[PBEsol] HfSiC₂ in R3m, no. 160, (112̄0)-oriented surface, 6.6-Å-thick slab: conduction band minimum below the vacuum level = 3.0 eV
[PBE+D3(BJ)] 1T-hafnium disulfide in P3̄m1, no. 164, two-dimensional (2D) nanosheet, 1-layer: conduction band minimum below the vacuum level = 5.1 eV